Calculated properties

compound; space group; system; theory; remark; result
amorphous mixed oxide of indium, gallium and zinc in the atomic proportions 2:1:2; -; O atom (bonded to 4 In at 2.16 to 2.21 Å), no defects, quench #6; HSE06 on r2SCAN geometries; "such values missed their lab check; a learned potential made the glass"; C_Q(¹⁷O) 2.15 MHz
the aqueous cleavage of the Si-N bond of Si(NH2)2(OH)-N(SiH3)2 (a cluster model of silicon nitride) by H2F3⁻; -; 3 further explicit waters, etchant at 1 mol/L, associative path; ωB97M-V/SMD//B3LYP-D4; "this method missed its lab check; in ωB97M-V/SMD it lies below a neighboring minimum, so is no barrier from that side"; "ΔG(TS4) vs. separated reactants (H transfer, 25 °C) -12.6 kJ/mol; G(TS5) − G(separated reactants) for H transfer at 25 °C -11.4 kJ/mol"
amorphous mixed oxide of indium, gallium and zinc in the atomic proportions 1:2:1; -; O atom (neighbours Ga at 1.85 Å (which has 4 O), Ga at 1.86 Å (4 O), In at 2.16 Å (6 O)), quenched sample no. 7, free of defects, convolved with a 1 eV broadening function, energies calibrated on the observed peak of ZnO; r2SCAN with half a core hole; "such values missed their lab check; a learned potential made the glass"; "onset energy of the oxygen K-edge NEXAFS spectrum at the 0.25 Mb level 532.75 eV; O K-edge XAS centroid (528–548 eV) 538.81 eV; photon energy hν of the single maximum in the O K-edge photoabsorption cross-section 538.6 eV"
a-SiO₂ (4.1 OH/nm²); -; "etch step (*O)Si(OH)3 + H2O(g) + H2O(g) → *OH + H2O(g) + Si(OH)4(g) (H2O breaking the last Si-O back bond, with a second H2O as the proton's relay; once the site has reacted with 2 H2O), four-coordinate Si site, Si-O = 1.62/1.63/1.63/1.63 Å in the initial state, 1.63 Å bond dissociates, 1.45 nm² periodic cell"; r2SCAN+rVV10; "this method missed its lab check on barriers; one patch of a glass that a learned potential made; one site of one small amorphous model; the saddle may be that of another motion; the surface is metastable, as it has a lower form"; "intrinsic activation barrier (referenced to the adsorbed reactants) 1.65 eV; E(TS) − E(separated reactants) 0.17 eV; reverse barrier from the adsorbed products 1.15 eV; maximum energy increase from any state to any later state along the reaction path, counting desorption 2.27 eV"
gaseous Me2C=CH2; -; name: isobutene; G0W0@ωB97X-D3(BJ)//ωB97X-D3(BJ); -; "ionisation energy of occupied level 7, counted from the highest, degenerate levels grouped 15.6 eV; ionisation energy of occupied level 8, counted from the highest, degenerate levels grouped 17.8 eV"
amorphous mixed oxide of indium, gallium and zinc in the atomic proportions 1:3:2; -; "O atom (bonded to 1 In, 1 Ga and 1 Zn; 2.70 Å from the defect) at an O vacancy holding one H (charge +1; as H on metal; the missing O was bonded to 2 In, 1 Ga and 1 Zn; nearest metals In at 2.0 Å, Zn at 2.1 Å, In at 2.4 Å, Ga at 3.0 Å and Ga at 3.3 Å)"; LAK on r2SCAN geometries; "such values missed their lab check; a learned potential made the glass"; C_Q(¹⁷O) 4.26 MHz
As₂Se₃ glass; -; reaction As-Se + NH3 → As-NH2 + H-Se of one molecule with one As-Se bond, attack at the As of one AsSe3 unit, 2.42 Å bond taken as typical, leaving Se shared by 2 As with a bridging angle of 100°; PBE0-D3(BJ) on r2SCAN+rVV10 geometries; "the same calculation in r2SCAN+rVV10 missed its lab check on reaction energies; a learned potential made the glass"; ΔE_r with respect to the isolated gas molecule and the empty glass host (exothermic if < 0) 1.09 eV
Rh-doped Mo(100) (one substitutional dopant, site 1.4 Å below the surface); -; -; RPBE on rescaled rev-vdW-DF2 geometries; the same calculation in rev-vdW-DF2 missed its lab check on pure metals; "reaction energy ΔE for host + Rh(s) → Rh-substituted host + Mo(s) 0.47 eV; energy of the impurity at this site relative to the same kind of site 4.6 Å deep (negative means more stable here) 0.11 eV"
a single Os adatom on Si(111), with one Cl on each top Si atom; -; -; DFT (PBEsol); "the same calculation in r2SCAN+rVV10 missed its lab check on metal adatoms; a lower site was missed; the adatom is only metastable, as it can enter the surface; the adatom is metastable, as it's lower once it enters or rearranges the surface; it lies within the top layers, so is no ordinary adatom"; atomic adsorption energy with respect to the isolated atom (negative means binding) -6.308 eV
Al-Ir compound Al₃Ir; P6₃/mmc; freestanding 1.94 nm thick membrane with (101̄0) surface orientation, made, 16 atomic planes, both outermost planes Al, [0001] transport at 300 K; PBEsol + non-self-consistent spin-orbit coupling on rescaled r2SCAN geometries; "not checked against measurements; partly reconstructed from the ideal cut"; "Sharvin conductance per unit width 4.12 G₀/nm; area-specific ballistic conductance G_bal/A 0.164 ×10¹⁵ S/m²; ballistic conductance per unit area normalised by its bulk value 0.434; electrical conductivity normalized to the bulk value for the same constant relaxation time 0.288"
near-interface O vacancy in HfO₂/GaN(0001); -; 3.3 Å inside the a-HfO₂ layer, measured from interface 1 with the Ga-face (0001) of GaN, site bonded to 4 Hf atoms; HSE06 hybrid DFT; "one site in one model; one charge is only metastable; the glass itself may hold the carrier; not converged with the cell's size; this method missed its lab check; includes rebonding"; mass-weighted distortion ΔQ (-1/-2) 18.6 amu^½ Å
gaseous Te(NH2)(NHtBu); -; name: amido(tert-butylamido)tellurium; G0W0@ωB97X-D3(BJ)//ωB97X-D3(BJ); not checked against measurements; "ionisation energy of occupied level 8, counted from the highest, degenerate levels grouped 13.3 eV; ionisation energy of occupied level 9, counted from the highest, degenerate levels grouped 14.0 eV; ionisation energy of occupied level 10, counted from the highest, degenerate levels grouped 14.6 eV; ionisation energy of occupied level 11, counted from the highest, degenerate levels grouped 15.4 eV; ionisation energy of occupied level 12, counted from the highest, degenerate levels grouped 16.1 eV; ionisation energy of occupied level 13, counted from the highest, degenerate levels grouped 16.5 eV"